{"formula": "amorphous phase of InGaZnO₄ (3 K/ps quench)", "case": "O atom (neighbours Ga at 1.83 Å (which has 4 O), Ga at 1.84 Å (4 O), In at 2.25 Å (6 O); 2.84 Å from the defect) at interstitial H (charge -1; as H on metal; nearest metals In at 1.7 Å, Zn at 2.5 Å, Ga at 2.7 Å, Ga at 2.7 Å and Ga at 3.6 Å)", "xc": "HSE06 ΔSCF on r2SCAN geometries", "remark": "not checked against measurements; a learned potential made the glass; usually not the lowest form at this charge; includes a lasting rearrangement of the glass; without the cell's charged background, about 0.2 eV higher per unit of positive charge", "ΔBE(O 1s) relative to the O mean in the defect-free film [eV]": -0.65}